DFT (LDA) run on polar orthorhombic (Pca21) HfO2 with V on 6.25% of the cation sites and N on 3.12% of the anion sites, stress-free, one quasi-random Hf30V2O62N2 cell, single domain, axis 1 the long one and 3 along the polarization as counted from fluorite (remark: not checked against measurements) finished: C44 = 90 GPa, C55 = 88 GPa, C66 = 134 GPa
DFT-r2SCAN run on polar orthorhombic (Pca21) Hf0.5Zr0.5O2 with In on 12.5% of the cation sites and Nb on 12.5% of the cation sites, mechanically free, single Hf12Zr12In4Nb4O64 SQS, monodomain, long axis as 1, polarization as 3, sign of P taken from the fluorite reference (remark: not checked against measurements) finished: C44 = 84 GPa, C55 = 73 GPa, C66 = 114 GPa
DFT-PBEsol run on gadolinium-doped ZrO2 in the polar Pca2_1 phase, Gd on 18.8% of cation sites with compensating V_O on 4.69% of O sites, mechanically free, single Zr26Gd6O61 SQS, monodomain, long axis as 1, polarization as 3, sign of P taken from the fluorite reference (remark: not checked against measurements; the polar phase is strongly distorted; a more distorted form of the stress-free polar phase is lower; linear only in small strains) finished: C44 = 61 GPa, C55 = 53 GPa, C66 = 69 GPa
r2SCAN+rVV10 run on Ti-substituted Pca2₁ HfO2, 12.5% of cation sites, (111) film with εxx = εyy = +2% in the film plane, one quasirandom Hf28Ti4O64 supercell, monodomain, index 1 for the long axis, index 3 for the polarization direction relative to fluorite (remark: not checked against measurements) finished: C44 = 84 GPa, C55 = 35 GPa, C66 = 105 GPa
DFT-PBEsol run on thulium-doped ZrO2 in the polar Pca2_1 phase, Tm on 12.5% of cation sites with compensating V_O on 3.12% of O sites, mechanically free, single Zr28Tm4O62 SQS, monodomain, long axis as 1, polarization as 3, sign of P taken from the fluorite reference (remark: not checked against measurements) finished: C44 = 46 GPa, C55 = 59 GPa, C66 = 89 GPa
DFT-r2SCAN run on barium-doped ZrO2 in the polar Pca2_1 phase, Ba on 6.25% of cation sites with compensating V_O on 3.12% of O sites, (111) film with εxx = εyy = -2% in the film plane, one quasirandom Zr30Ba2O62 supercell, monodomain, index 1 for the long axis, index 3 for the polarization direction relative to fluorite (remark: not checked against measurements) finished: C44 = 80 GPa, C55 = 71 GPa, C66 = 91 GPa
r2SCAN+rVV10 run on polar orthorhombic (Pca21) Hf0.5Zr0.5O2 with Lu on 12.5% of the cation sites and Nb on 12.5% of the cation sites, stress-free, one quasi-random Hf12Zr12Lu4Nb4O64 cell, single domain, axis 1 the long one and 3 along the polarization as counted from fluorite (remark: not checked against measurements) finished: C44 = 88 GPa, C55 = 87 GPa, C66 = 127 GPa
DFT-r2SCAN run on Ge-substituted Pca2₁ ZrO2, 6.25% of cation sites, (001) film with εxx = εyy = -2% in the film plane, one quasirandom Zr30Ge2O64 supercell, monodomain, index 1 for the long axis, index 3 for the polarization direction relative to fluorite (remark: not checked against measurements) finished: C44 = 84 GPa, C55 = 78 GPa, C66 = 124 GPa
DFT-PBEsol run on polar orthorhombic (Pca21) ZrO2 with Ce on 6.25% of the cation sites, (111) film at -2% biaxial strain, one quasi-random Zr30Ce2O64 cell, single domain, axis 1 the long one and 3 along the polarization as counted from fluorite (remark: not checked against measurements) finished: C44 = 80 GPa, C55 = 85 GPa, C66 = 121 GPa
DFT-PBEsol run on polar orthorhombic (Pca21) ZrO2 with Sc on 6.25% of the cation sites and compensating vacancies on 1.56% of the O sites, (111) film at +1% biaxial strain, one quasi-random Zr30Sc2O63 cell, single domain, axis 1 the long one and 3 along the polarization as counted from fluorite (remark: not checked against measurements) finished: C44 = 72 GPa, C55 = 68 GPa, C66 = 102 GPa
r2SCAN+rVV10 run on Ce-substituted Pca2₁ ZrO2, 12.5% of cation sites, (111) film with εxx = εyy = -2% in the film plane, one quasirandom Zr28Ce4O64 supercell, monodomain, index 1 for the long axis, index 3 for the polarization direction relative to fluorite (remark: not checked against measurements) finished: C44 = 81 GPa, C55 = 83 GPa, C66 = 118 GPa
DFT-r2SCAN run on polar orthorhombic (Pca21) HfO2 with Sn on 6.25% of the cation sites and uncompensated vacancies on 1.56% of the O sites, stress-free, one quasi-random Hf30Sn2O63 cell, single domain, axis 1 the long one and 3 along the polarization as counted from fluorite (remark: not checked against measurements) finished: C44 = 91 GPa, C55 = 82 GPa, C66 = 123 GPa
r2SCAN+rVV10 run on chromium-doped Hf0.5Zr0.5O2 in the polar Pca2_1 phase, Cr on 12.5% of cation sites with compensating V_O on 3.12% of O sites, mechanically free, single Hf14Zr14Cr4O62 SQS, monodomain, long axis as 1, polarization as 3, sign of P taken from the fluorite reference (remark: not checked against measurements) finished: C44 = 85 GPa, C55 = 70 GPa, C66 = 115 GPa
DFT (LDA) run on Si-substituted Pca2₁ Hf0.5Zr0.5O2, 3.12% of cation sites, mechanically free, single Zr16Hf15SiO64 SQS, monodomain, long axis as 1, polarization as 3, sign of P taken from the fluorite reference (remark: not checked against measurements) finished: C44 = 89 GPa, C55 = 95 GPa, C66 = 131 GPa
DFT-r2SCAN run on praseodymium-doped HfO2 in the polar Pca2_1 phase, Pr on 12.5% of cation sites with compensating V_O on 3.12% of O sites, mechanically free, single Hf28Pr4O62 SQS, monodomain, long axis as 1, polarization as 3, sign of P taken from the fluorite reference (remark: not checked against measurements; the polar phase is strongly distorted) finished: C44 = 75 GPa, C55 = 60 GPa, C66 = 83 GPa
DFT-PBEsol run on HfO2:(La,F) in the polar Pca2₁ phase, 3.12% cation-site La and 1.56% anion-site F, mechanically free, single Hf31LaO63F SQS, monodomain, long axis as 1, polarization as 3, sign of P taken from the fluorite reference (remark: not checked against measurements) finished: C44 = 88 GPa, C55 = 89 GPa, C66 = 127 GPa
DFT-r2SCAN run on magnesium-doped Hf0.5Zr0.5O2 in the polar Pca2_1 phase, Mg on 3.12% of cation sites with compensating V_O on 1.56% of O sites, mechanically free, single Zr16Hf15MgO63 SQS, monodomain, long axis as 1, polarization as 3, sign of P taken from the fluorite reference (remark: not checked against measurements) finished: C44 = 85 GPa, C55 = 79 GPa, C66 = 118 GPa
DFT-HSE06 run on polar orthorhombic (Pca21) ZrO2 with Ca on 3.12% of the cation sites and Mo on 3.12% of the cation sites, mechanically free, single Zr30CaMoO64 SQS, monodomain, long axis as 1, polarization as 3, sign of P taken from the fluorite reference (remark: not checked against measurements) finished: C44 = 81 GPa, C55 = 61 GPa, C66 = 102 GPa
DFT-PBEsol run on polar orthorhombic (Pca21) HfO2 with Lu on 6.25% of the cation sites and Nb on 6.25% of the cation sites, mechanically free, single Hf28Lu2Nb2O64 SQS, monodomain, long axis as 1, polarization as 3, sign of P taken from the fluorite reference (remark: not checked against measurements) finished: C44 = 88 GPa, C55 = 89 GPa, C66 = 129 GPa
DFT-PBEsol run on gadolinium-doped HfO2 in the polar Pca2_1 phase, Gd on 6.25% of cation sites with compensating V_O on 1.56% of O sites, (111) film with εxx = εyy = +1% in the film plane, one quasirandom Hf30Gd2O63 supercell, monodomain, index 1 for the long axis, index 3 for the polarization direction relative to fluorite (remark: not checked against measurements) finished: C44 = 82 GPa, C55 = 71 GPa, C66 = 109 GPa
DFT-r2SCAN run on strontium-doped HfO2 in the polar Pca2_1 phase, Sr on 3.12% of cation sites with compensating V_O on 1.56% of O sites, (111) film with εxx = εyy = +2% in the film plane, one quasirandom Hf31SrO63 supercell, monodomain, index 1 for the long axis, index 3 for the polarization direction relative to fluorite (remark: not checked against measurements) finished: C44 = 83 GPa, C55 = 60 GPa, C66 = 102 GPa
DFT-r2SCAN run on HfO2:Si in the polar orthorhombic phase at 12.5% cation substitution, the dopants filling adjacent (100) cation planes in turn, zero external stress, Hf28Si4O64 periodic cell, one domain, index 1 for the long axis and 3 for the polar axis, pointing along P relative to fluorite (remark: not checked against measurements) finished: C44 = 93 GPa, C55 = 70 GPa, C66 = 116 GPa
DFT-HSE06 run on chromium-doped Hf0.5Zr0.5O2 in the polar Pca2_1 phase, Cr on 6.25% of cation sites with compensating V_O on 1.56% of O sites, mechanically free, single Hf15Zr15Cr2O63 SQS, monodomain, long axis as 1, polarization as 3, sign of P taken from the fluorite reference (remark: not checked against measurements) finished: C44 = 88 GPa, C55 = 70 GPa, C66 = 119 GPa
DFT (LDA) run on Ce-substituted Pca2₁ HfO2, 25% of cation sites, mechanically free, single Hf24Ce8O64 SQS, monodomain, long axis as 1, polarization as 3, sign of P taken from the fluorite reference (remark: not checked against measurements) finished: C44 = 79 GPa, C55 = 76 GPa, C66 = 105 GPa
DFT-r2SCAN run on boron-doped HfO2 in the polar Pca2_1 phase, B on 12.5% of cation sites with compensating V_O on 3.12% of O sites, mechanically free, single Hf28B4O62 SQS, monodomain, long axis as 1, polarization as 3, sign of P taken from the fluorite reference (remark: not checked against measurements) finished: C44 = 66 GPa, C55 = 61 GPa, C66 = 71 GPa
DFT (LDA) run on polar orthorhombic (Pca21) Hf0.5Zr0.5O2 with Sc on 6.25% of the cation sites and compensating vacancies on 1.56% of the O sites, stress-free, one quasi-random Hf15Zr15Sc2O63 cell, single domain, axis 1 the long one and 3 along the polarization as counted from fluorite (remark: not checked against measurements) finished: C44 = 84 GPa, C55 = 89 GPa, C66 = 124 GPa
DFT-PBEsol run on scandium-doped HfO2 in the polar Pca2_1 phase, Sc on 6.25% of cation sites with compensating V_O on 1.56% of O sites, (001) film with εxx = εyy = +2% in the film plane, one quasirandom Hf30Sc2O63 supercell, monodomain, index 1 for the long axis, index 3 for the polarization direction relative to fluorite (remark: not checked against measurements) finished: C44 = 80 GPa, C55 = 67 GPa, C66 = 101 GPa
DFT (LDA) run on polar orthorhombic (Pca21) HfO2 with La on 6.25% of the cation sites and Ta on 6.25% of the cation sites, (001) film with εxx = εyy = -2% in the film plane, one quasirandom Hf28La2Ta2O64 supercell, monodomain, index 1 for the long axis, index 3 for the polarization direction relative to fluorite (remark: not checked against measurements) finished: C44 = 93 GPa, C55 = 101 GPa, C66 = 148 GPa
DFT-r2SCAN run on orthorhombic (oIII, Pca2_1) HfO2 with 1.56% of its oxygen sites left vacant without charge compensation, (001) thin film biaxially strained by -2%, Hf32O63 simulation cell, single-domain state, x_1 along the long axis, x_3 along P measured from fluorite (remark: not checked against measurements) finished: C44 = 101 GPa, C55 = 107 GPa, C66 = 156 GPa
r2SCAN+rVV10 run on polar orthorhombic (Pca21) ZrO2 with La on 6.25% of the cation sites and compensating vacancies on 1.56% of the O sites, (111) film at +2% biaxial strain, one quasi-random Zr30La2O63 cell, single domain, axis 1 the long one and 3 along the polarization as counted from fluorite (remark: not checked against measurements) finished: C44 = 73 GPa, C55 = 55 GPa, C66 = 86 GPa
DFT-r2SCAN run on polar orthorhombic (Pca21) ZrO2 with In on 6.25% of the cation sites and compensating vacancies on 1.56% of the O sites, (001) film at -2% biaxial strain, one quasi-random Zr30In2O63 cell, single domain, axis 1 the long one and 3 along the polarization as counted from fluorite (remark: not checked against measurements) finished: C44 = 84 GPa, C55 = 86 GPa, C66 = 125 GPa
DFT-r2SCAN run on Si-doped polar orthorhombic (Pca2_1) HfO2 with Si on 6.25% of the cation sites and uncompensated vacancies on 3.12% of the O sites, mechanically free, single Hf30Si2O62 SQS, monodomain, long axis as 1, polarization as 3, sign of P taken from the fluorite reference (remark: not checked against measurements) finished: C44 = 90 GPa, C55 = 71 GPa, C66 = 110 GPa